| formula | symmetry | case | method | exothermicity of the O2 uptake reaction [eV per molecule] | O2 mass uptake (step 1) [%] |
|---|---|---|---|---|---|
| LaPdSi3 | I4mm | species: O2 | DFT (r2SCAN) | 9.76 | 4.0 |